Simulation summary

HfO2 (space group Pca21), S on O's site, on the 4a site with 3 Hf + 1 O neighbours at a mean 2.21 Å by r²SCAN with HSE06 band edges (remark: a further charge may be stable) -> maximum stable charge state 4 e, minimum stable charge state 0.00 e